{"formula": "CaSn₂Se₃", "sg": "Immm", "xc": "HSE06 with spin–orbit coupling", "undoped conductivity over relaxation time (600 K) [×10¹⁸ per Ω m s]": 0.0052, "undoped conductivity over relaxation time (900 K) [×10¹⁸ per Ω m s]": 0.10}
{"formula": "CuMg₂GaS₄", "sg": "I-42m", "case": "600 K", "xc": "r²SCAN", "lattice thermal conductivity within one 100 nm grain (a) [W/(m K)]": 2.2, "lattice thermal conductivity within one 100 nm grain (b) [W/(m K)]": 2.2, "lattice thermal conductivity within one 100 nm grain (c) [W/(m K)]": 1.7}
{"formula": "TlHgO", "sg": "C2/m", "case": "at 300 K", "xc": "r2SCAN+rVV10", "median speed (heat carriers along the best direction) [km/s]": 1.3, "median lifetime (heat carriers along the best direction) [ps]": 9.3}
{"formula": "YWN₃", "sg": "Cmcm", "xc": "r²SCAN", "electronic permittivity": 7.41, "ionic permittivity": 10.3, "refractive index": 2.72, "birefringence": 0.374, "reflectance below the gap": 0.214, "electronic polarisability [Å³ per formula unit]": 11.1}
{"formula": "Zr₄Sb₂AsP", "sg": "P-3m1", "xc": "r²SCAN", "highest phonon energy [meV]": 46}
{"formula": "InVO(PO₄)", "sg": "P-1", "case": "600 K", "xc": "r2SCAN+U", "lattice thermal conductivity within one 100 nm grain (a) [W/(m K)]": 2.3, "lattice thermal conductivity within one 100 nm grain (b) [W/(m K)]": 2.8, "lattice thermal conductivity within one 100 nm grain (c) [W/(m K)]": 2.0}
{"formula": "Ba₄Au₂AsP", "sg": "P2/m", "case": "CB electrons", "xc": "HSE06 with spin–orbit coupling", "Seebeck coefficient at 900 K (doping 1e+18 per cm³) [μV/K]": -533, "Seebeck coefficient at 900 K (doping 1e+19 per cm³) [μV/K]": -404, "Seebeck coefficient at 900 K (doping 1e+20 per cm³) [μV/K]": -217, "Seebeck coefficient at 900 K (doping 1e+21 per cm³) [μV/K]": -76}
{"formula": "RbMnP", "sg": "P4/nmm", "case": "300 K", "xc": "r2SCAN+rVV10", "lattice thermal conductivity (a) [W/(m K)]": 7.9, "lattice thermal conductivity (b) [W/(m K)]": 7.9, "lattice thermal conductivity (c) [W/(m K)]": 1.8}